compound & space group & system & method & result \\
\hline
Sr2Cu4GeP3 & P-4m2 & - & r2SCAN & lattice constant a 4.139 Å; lattice constant c 9.971 Å \\
GaAl5As3Sb3 & Pm & Be substituting for Al (site 2 of 5), 1 in 20 & r2SCAN & lattice constant a 7.271 Å; lattice constant b 4.142 Å; lattice constant c 10.22 Å; mean distance from the doped site to its 4 nearest neighbours 2.382 Å; change in volume per atom -1.163 % \\
B3As2Sb & I-4m2, no. 119 & Sn-on-As substitution (SnAs), 1 of 10 replaced & r2SCAN & lattice constant a 3.517 Å; lattice constant c 14.95 Å; mean distance from the doped site to its 4 nearest neighbours 2.258 Å; change in volume per atom 1.760 % \\
RbMg4Sb3 & R-3m, no. 166 & In-on-Mg substitution (InMg) (4-fold site), 1 of 16 replaced & r2SCAN & lattice constant a 4.770 Å; lattice constant c 38.68 Å; mean distance from the doped site to its 4 nearest neighbours 2.979 Å; change in volume per atom 0.820 % \\
aluminum tetraoxycarbide & Cmc21, no. 36 & Ti-on-Al substitution (TiAl) (site 2 of 3), 1 of 24 replaced & HSE06 & lattice constant a 5.753 Å; lattice constant b 8.602 Å; lattice constant c 9.150 Å; mean distance from the doped site to its 4 nearest neighbours 1.978 Å; change in volume per atom 1.530 % \\
Co5Pd3 & I4/mmm & - & PBEsol & lattice constant a 5.179 Å; lattice constant c 7.266 Å \\
Sr3Ni3Ga4 & R3m, no. 160 & - & r2SCAN & lattice constant a 10.31 Å; lattice constant c 6.942 Å \\
Nb8RhCo2Sb4 & I-42m, no. 121 & - & r2SCAN & lattice constant a 10.45 Å; lattice constant c 4.925 Å \\
ZnSnGe2O7 & C2 & Si substituting for Sn, 1 in 4 & r2SCAN & lattice constant a 6.623 Å; lattice constant b 8.297 Å; lattice constant c 4.824 Å; mean distance from the doped site to its 6 nearest neighbours 1.805 Å; change in volume per atom -4.342 % \\
IrNiSi4 & R-3m & Sb substituting for Si (4-fold site), 1 in 16 & r2SCAN & lattice constant a 3.949 Å; lattice constant c 19.56 Å; mean distance from the doped site to its 4 nearest neighbours 2.525 Å; change in volume per atom 3.639 % \\
Mg2SeTe & P4/mmm, no. 123 & Sb-on-Te substitution (SbTe), 1 of 8 replaced & r2SCAN & lattice constant a 4.059 Å; lattice constant c 5.717 Å; mean distance from the doped site to its 6 nearest neighbours 2.840 Å; change in volume per atom 0.049 % \\
Ca3Mg7Ag4 & C2/m, no. 12 & Zn-on-Mg substitution (ZnMg) (site 4 of 4), 1 of 21 replaced & r2SCAN & lattice constant a 16.54 Å; lattice constant b 4.560 Å; lattice constant c 10.64 Å; mean distance from the doped site to its 3 nearest neighbours 2.747 Å; change in volume per atom -1.306 % \\
Sr4Au5Ge3 & Cm, no. 8 & - & r2SCAN & lattice constant a 11.16 Å; lattice constant b 4.642 Å; lattice constant c 11.16 Å \\
AuIn2 & Fm-3m, no. 225 & Ga-on-In substitution (GaIn), 1 of 16 replaced & r2SCAN & lattice constant a 6.549 Å; mean distance from the doped site to its 4 nearest neighbours 2.768 Å; change in volume per atom -1.119 % \\
ZrTi2Nb6 & C2/m, no. 12 & - & r2SCAN & lattice constant a 9.968 Å; lattice constant b 4.659 Å; lattice constant c 7.307 Å; density 7.495 g/cm³; mean distance to the nearest neighbour 2.793 Å; β of the conventional cell 103.6 ° \\
In2PBi & I-42d, no. 122 & As-on-Bi substitution (AsBi), 1 of 8 replaced & r2SCAN & lattice constant a 6.360 Å; lattice constant c 12.25 Å; mean distance from the doped site to its 4 nearest neighbours 2.712 Å; change in volume per atom -1.808 % \\